Computed values

r2SCAN+rVV10 gives monoclinic TlPuBr4 (C2/m, no. 12) a net magnetic moment μ of 0.83 μ_B/atom. r2SCAN+rVV10 gives cubic NbPd3Se4 (P-43m, no. 215) an ωp of 2.61 eV, a Fermi-surface rms average of vF of 2.24 ×10⁵ m/s and a product of electrical resistivity ρ and carrier mean free path λ of 18.2 ×10⁻¹⁶ Ω m². r2SCAN+U gives monoclinic lithium vanadium oxyfluoride (C2/m, no. 12) a net magnetic moment μ of 0.00 μ_B/atom. r²SCAN predicts that trigonal BaRuTaO6 (P312, no. 149) has a compression modulus of 98 GPa. r2SCAN shifted to the HSE06 gap predicts that monoclinic K3Ho2ScO6 (C2/m, no. 12) has a n(589 nm, E ⊥ ab) of 1.79, a refractive index for 589 nm light polarised parallel to the a-axis of 1.87 and a b-axis refractive index at 589 nm of 1.87. r²SCAN predicts that monoclinic CsAl2P5O16 (Pc, no. 7) has a cesium 5p occupation number per atom of 6.0, a centroid of the occupied Cs 5p PDOS (E_VBM = 0) of -5.53 eV, an aluminum 3p occupation number per atom of 0.8, a centroid of the occupied Al 3p PDOS (E_VBM = 0) of -5.61 eV, a phosphorus 3p occupation number per atom of 1.1 and a centroid of the occupied P 3p PDOS (E_VBM = 0) of -5.86 eV. r²SCAN gives Pd3Pt (Pmm2) a cell volume per atom of 15.1 Å3/atom. r2SCAN + SOC gives tetragonal Ta4MoFe (P4/mmm, no. 123) an orbital magnetic moment of iron with spins along c of 0.062 μ_B and a local orbital moment on Fe for spin quantisation along the a axis of 0.055 μ_B.